First-principles data

| compound | space group | system | functional | result | lab value |
|---|---|---|---|---|---|
| CuAlGeSiN4 | Pc | - | r2SCAN+rVV10 | density 4.97 g/cm³; cohesive energy 5.30 eV/atom | - |
| AlMoF6 | R-3 | - | r2SCAN+U+rVV10 | density 4.17 g/cm³; energy above competing phases -2 meV/atom | - |
| La3Ge4Si2N11 | P4bm | - | r²SCAN | density 5.59 g/cm³; energy above competing phases -12 meV/atom; cohesive energy 5.46 eV/atom | - |
| Sn4SiTe5 | P1 | - | r2SCAN+rVV10 | density 6.13 g/cm³; energy above competing phases 86 meV/atom; cohesive energy 3.28 eV/atom | - |
| Ti2Ta2C3Cl2 | P-3m1 | - | LDA | density 8.10 g/cm³; energy above competing phases -2 meV/atom; states at Fermi level 0.35 per eV per atom | - |
| BiNF | R3m | - | r2SCAN+rVV10 | density 9.13 g/cm³; energy above competing phases 745 meV/atom; cohesive energy 3.20 eV/atom; states at Fermi level 0.25 per eV per atom | - |
| PrBO3 | C2/c | - | HSE06 | density 5.42 g/cm³; energy above competing phases -86 meV/atom | - |
| BaCa2Bi3 | P4/mmm | - | rev-vdW-DF2 | density 7.17 g/cm³; states at Fermi level 0.402 per eV per atom | - |
| Pt4ZnB2 | P-3m1 | - | r²SCAN | density 15.84 g/cm³; energy above competing phases 91 meV/atom; cohesive energy 5.51 eV/atom; states at Fermi level 0.33 per eV per atom | - |
| ordered Mg0.5Zn0.5SiAs2 | I-4 | - | r²SCAN | density 4.12 g/cm³; energy above competing phases 14 meV/atom; cohesive energy 3.34 eV/atom | - |
| Ir3OsP3Te3Se2 | R3 | - | r2SCAN+rVV10 | density 10.58 g/cm³; energy above competing phases 133 meV/atom; cohesive energy 5.02 eV/atom | - |
| CdIn2GeN4 | Pnma | - | r²SCAN | density 6.71 g/cm³; energy above competing phases 29 meV/atom; cohesive energy 3.69 eV/atom | - |
| Hf2N | P-3m1 | - | PBEsol | density 13.50 g/cm³; energy above competing phases 16 meV/atom; states at Fermi level 0.89 per eV per atom | - |
| Be2SiC2 | P-4m2 | - | r2SCAN+rVV10 | density 2.88 g/cm³; cohesive energy 5.67 eV/atom | - |
| HgIn2Te3Se | P212121 | spin polarisation off | r2SCAN+rVV10 | density 6.30 g/cm³; cohesive energy 2.72 eV/atom | - |
| PdSeS | Cc | - | r2SCAN+rVV10 | density 6.28 g/cm³; cohesive energy 3.72 eV/atom | - |
| CaGaC3 | P6/mmm | - | r²SCAN | density 3.48 g/cm³; energy above competing phases -37 meV/atom; cohesive energy 5.84 eV/atom; states at Fermi level 0.20 per eV per atom | - |
| Nb2PbC | P63/mmc | - | r²SCAN | density 10.09 g/cm³; cohesive energy 6.18 eV/atom; states at Fermi level 0.447 per eV per atom | - |
| KDy2CuO4 | P63/mmc | - | r2SCAN+U | density 6.52 g/cm³; energy above competing phases 31 meV/atom | - |
| ScI3 | R-3c | - | r²SCAN | density 4.71 g/cm³; energy above competing phases 95 meV/atom; cohesive energy 3.30 eV/atom | ScI3 (R-3): density = 4.65 g/cm³, cohesive energy = 3.23 eV per atom (heats of formation) |
| PbSb4Te4 | P-3m1 | - | r²SCAN | density 6.63 g/cm³; cohesive energy 2.62 eV/atom; states at Fermi level 0.019 per eV per atom | - |
| Cu13Al2SnS16 | I-42m | - | r²SCAN | density 4.35 g/cm³; energy above competing phases 9 meV/atom; cohesive energy 3.88 eV/atom; states at Fermi level 0.74 per eV per atom | - |
| Ac2O3 | P-3m1 | - | r²SCAN | density 9.09 g/cm³; energy above competing phases -464 meV/atom; cohesive energy 6.71 eV/atom | density = 9.19 g/cm³ (hexagonal La2O3 type, X-ray diffraction) |
| Al9Sb7Te3 | Cm | spin polarisation off | r2SCAN+rVV10 | density 4.13 g/cm³; cohesive energy 3.49 eV/atom | - |
| VRuSi | P63/mmc | - | r²SCAN | density 7.68 g/cm³; energy above competing phases 116 meV/atom; cohesive energy 5.74 eV/atom; states at Fermi level 0.67 per eV per atom | - |
| FeHfTe | F-43m | - | r²SCAN | density 11.03 g/cm³; energy above competing phases 282 meV/atom; cohesive energy 4.77 eV/atom | - |
| AlN | Pnnm | - | r²SCAN | density 3.24 g/cm³; energy above competing phases 19 meV/atom; cohesive energy 5.80 eV/atom | AlN (P63mc): density = 3.3 g/cm³ (ceramic, 99% purity), cohesive energy = 263.6 kcal/mol |
| KLa2Sc2Ru2As2O5 | I4/mmm | - | r²SCAN | density 6.17 g/cm³; energy above competing phases -15 meV/atom; cohesive energy 6.12 eV/atom; states at Fermi level 0.12 per eV per atom | - |
| Ge5P12Se5 | P21/m | - | r2SCAN+rVV10 | density 3.57 g/cm³; energy above competing phases 80 meV/atom; cohesive energy 3.51 eV/atom | - |
| Cs2Au | I4/mmm | - | r2SCAN+rVV10 | density 4.54 g/cm³; energy above competing phases 18 meV/atom; cohesive energy 1.99 eV/atom; states at Fermi level 0.58 per eV per atom | - |
| CuAl2-type FeGe2 | - | - | r²SCAN | density 7.77 g/cm³; energy above competing phases 130 meV/atom; cohesive energy 4.05 eV/atom; states at Fermi level 0.15 per eV per atom | density = 7.7 g/cm³ (tetragonal) |
| Zr3SnO8 | I-42m | - | r²SCAN | density 6.32 g/cm³; energy above competing phases 54 meV/atom; cohesive energy 6.81 eV/atom | - |